Crystal	Space group	Functional	Theoretical band gap [eV]	expt.
Ag2SiO3	#19	HSE06	2.02	-
Be3Sb2P4	P-1	r2SCAN+rVV10	0.13	-
Si2BAs	#21	HSE06 with spin-orbit coupling	0.17	-
MnScHf2O5N	#157	r2SCAN+U	0.00	-
Ag26W7O34	#5	HSE06	2.32	-
NiTa2O6	#58	r2SCAN+U	3.00	-
β-B2O3	#36	an optimally tuned hybrid	12.85	B2O3 (amorphous): optical gap 7.2 eV
TiTa3WB5O20	#44	HSE06	3.56	-
Cr2(OH)3Cl3	#43	r2SCAN+U	2.52	-
Ti3Nb2Sb	#164	r2SCAN	0.00	-
Hf7S9	#8	r2SCAN+rVV10	0.00	-
Sr2RuNbO6	#98	r2SCAN	0.00	-
NbO2(CO2)	#166	r2SCAN+rVV10	0.00	-
LuTa7O19	#188	GW (G₀W₀@r2SCAN)	5.15	-
CrGeI4	#10	HSE06	1.92	-
Li4NbO5	#2	HSE06	2.29	-
Zr3MoN6	#206	r2SCAN	0.99	-
(CH6N3)(H2AsO4)	#14	HSE06+D3	5.83	-
S6O18	P-1	GW (G₀W₀@r2SCAN)	9.51	-
CuNi9O10	#2	HSE06	2.86	-
TaBO4	#141	HSE06	5.26	-
Cs2AgSb	#63	HSE06	1.79	-
Sn2WO7	#4	r2SCAN+rVV10	2.20	-
CsPN2	#15	HSE06	4.60	-